We ran DFT-r2SCAN on ZrO$_2$ (#60) and found that its net magnetic moment is 0.0 μB/atom. When YBiFeCrO$_6$ (#7) is calculated with DFT-HSE06, the net magnetic moment is 0.2 μB/atom. When In$_2$Cr$_3$O$_{12}$ (#230) is calculated with DFT-r2SCAN, the net magnetic moment is 0.0 μB/atom. When AgGa$_5$Se$_8$ (#82) is calculated with r2SCAN+rVV10, the net magnetic moment is 0.0 μB/atom. We ran r2SCAN+rVV10 on B$_2$TeF$_6$ (#5) and found that its net magnetic moment is 0.0 μB/atom. When Li$_4$CdIn$_4$Se$_5$S$_4$ (#2) is calculated with r2SCAN+rVV10, the net magnetic moment is 0.0 μB/atom. We ran DFT-r2SCAN on Sc$_2$PS (#166) and found that its net magnetic moment is 0.0 μB/atom. We ran r2SCAN+rVV10 on NaLiGe (#166) and found that its net magnetic moment is 0.0 μB/atom.